Mg2PbSiP4 (I-4) by GLLB-SC → average electron effective mass 0.38 m₀
Sn2GeS2Se4 (P3m1) by HSE06+D3(BJ) → average electron effective mass 0.40 m₀
Pb7SSe5Te (R3m) by r²SCAN (remark: doubtful) → average electron effective mass 0.16 m₀
KYF4 (P4/mmm) by TASK → average electron effective mass 3.76 m₀
BaRhO6I (P312) by r2SCAN+D3(BJ) (remark: doubtful) → average electron effective mass 1.24 m₀
ZrSnS2Se2 (P-3m1) by r2SCAN+rVV10 → average electron effective mass 0.43 m₀
NiRe2O8 (P-3m1) by r2SCAN+rVV10 (remark: doubtful) → average electron effective mass 4.51 m₀
Gd3Sc3TeO12 (R3) by PBEsol → average electron effective mass 1.38 m₀